DFT results

## gas-phase protolysis Hf(N(CH3)2)4 + HCl → Hf(N(CH3)2)3Cl + HN(CH3)2
r²SCAN-D4//ωB97X-D3(BJ) results
remark: the same calculation in ωB97M-V missed its lab check on transition metals' reaction enthalpies
enthalpy change from reactants to products at 298 K: -119.6 kJ mol⁻¹